r2SCAN gives an O atom (bonded to 4 In; 3.65 Å from the defect) at interstitial H (charge -1; as a hydroxyl; nearest metals Zn at 2.5 Å, In at 2.5 Å, In at 2.7 Å, In at 2.8 Å and In at 3.0 Å) in amorphous mixed oxide of indium, gallium and zinc in the atomic proportions 4:1:1 (remark: such values missed their lab check; a learned potential made the glass; metals trap two of the electrons, and in HSE06 such forms are almost never as stable as charge +1; includes a lasting rearrangement of the glass; the sign means little, as η is near 1) an electric quadrupole coupling constant C_Q of the O-17 nucleus of 0.98 MHz and an asymmetry ηQ of the quadrupole coupling tensor of 0.91.
r2SCAN predicts that an O atom (bonded to 4 In; 3.08 Å from the defect) at an O vacancy holding one H (charge -1; as H on metal; the missing O was bonded to 2 In and 1 Ga; nearest metals Ga at 1.8 Å, In at 2.0 Å, In at 2.4 Å, In at 3.4 Å and In at 3.5 Å) in amorphous In-Ga oxide (In:Ga = 2:1) (remark: such values missed their lab check; a learned potential made the glass; it may ionize in a larger cell; metals trap two of the electrons, and in HSE06 such forms are almost never as stable as charge +1; includes a lasting rearrangement of the glass) has an electric quadrupole coupling constant C_Q of the O-17 nucleus of 1.95 MHz and an asymmetry ηQ of the quadrupole coupling tensor of 0.85.
LAK on r2SCAN geometries gives an O atom (bonded to 4 In; 3.17 Å from the defect) at interstitial H (charge +1; as a hydroxyl; nearest metals In at 2.6 Å, In at 2.7 Å, In at 2.8 Å, In at 2.9 Å and In at 3.0 Å) in amorphous In-Zn-O with In:Zn = 2:1 (remark: such values missed their lab check; a learned potential made the glass) an electric quadrupole coupling constant C_Q of the O-17 nucleus of -2.18 MHz.
HSE06 on r2SCAN geometries predicts that an O atom (bonded to 1 In and 3 Zn; 2.73 Å from the defect) at an O vacancy holding one H (charge -1; as H on metal; the missing O was bonded to 1 In and 3 Zn; nearest metals Zn at 1.7 Å, Zn at 1.9 Å, Zn at 2.0 Å, In at 2.4 Å and Zn at 3.6 Å) in amorphous mixed oxide of indium, gallium and zinc in the atomic proportions 1:1:4 (remark: such values missed their lab check; a learned potential made the glass; it may ionize in a larger cell; metals trap two of the electrons, and in HSE06 such forms are almost never as stable as charge +1; includes a lasting rearrangement of the glass) has an electric quadrupole coupling constant C_Q of the O-17 nucleus of 4.03 MHz.